Simulation summary

Calculations on CuAg3Al8 in P4/mmm with r²SCAN+rVV10 yield an E_form of -0.03 eV per atom. With rev-vdW-DF2, we obtain for MoAsTe₂ in P-3m1 a calculated density of 6.97 g/cm3 and an E_hull (compound itself excluded from the hull) of 9 meV/atom. Calculations on Pb₄TeBr₆ in Imm2 with r²SCAN+rVV10 yield a mean atomic volume of 30.7 Å3/atom. Calculations on BaAuTl₃ in I4mm with GGA-PBEsol yield a mean atomic volume of 29.2 Å3/atom. With r²SCAN+rVV10, we obtain for ZrBr₂Cl₂ in Cmmm a static k value of 18.1. Calculations on LiYCu₂O₄ in P4/mmm with r²SCAN, harmonic yield a lowest zone-center optical phonon frequency from r2SCAN (imaginary modes shown as negative) of -114 cm^-1, a r2SCAN maximum zone-center phonon frequency without the nonanalytic correction of 626 cm^-1, a lowest wavenumber of the cell-doubling phonons calculated with r2SCAN (negative if imaginary) of -141 cm^-1, a frequency of the most unstable phonon mode from r2SCAN (negative, or 0 if all modes are stable) of -141 cm^-1 and an upper limit of the r2SCAN phonon spectrum of 640 cm^-1. With r²SCAN, we obtain for SrMg₂WN₄ in I-42m an elastic shear modulus of 52 GPa and a Young's modulus of elasticity of 134 GPa. With r²SCAN+rVV10, we obtain for defect chalcopyrite mercury indium selenide a largest principal effective mass of holes of 0.74 m0, an energy separation to the next band at the valence band maximum of 0.00 eV, a minimum energy separation to the next conduction band for states near the CBM of 1.79 eV, a minimum splitting between the top two valence bands near the VBM of 0.00 eV, an abs(Ec↑ − Ec↓) of 0.00 eV and an energy separation between the VBM and the opposite-spin valence band edge of 0.00 eV. With r²SCAN, we obtain for Th₃Sb in I-4 a calculated density of 10.60 g/cm3, an E_hull (compound itself excluded from the hull) of 73 meV/atom, a cohesive energy of 5.57 eV per atom and a DOS(EF) of 1.14 per eV per atom. With PBEsol, from the optical spectrum, we obtain for NbMoSi₄ in F222 (wavelength: 1550, thickness: 10) an ωp,intra of 2.88 eV. Calculations on Cs₃Au₃Bi₂ in R-3m with strained cells' stresses (r²SCAN+rVV10) yield an input longitudinal modulus for the AMSET calculation of 29 GPa. Calculations on K₂PdH₄F₈ in P-1 with r²SCAN+rVV10 yield a mean atomic volume of 13.1 Å3/atom.